Simulation summary

sinoite (N₂OSi₂), (010) biaxial strain, ε = -1.2% by DFT (PBEsol) (remark: without LO-TO splitting) => maximum zone-center phonon frequency (no LO-TO splitting) 1076 1/cm
MgO₂Zn (space group #166) by GLLB-SC => calculated bandgap energy 5.18 eV; vs experimental value: Mg0.5Zn0.5O (alloy): band gap = 4.5 eV (film)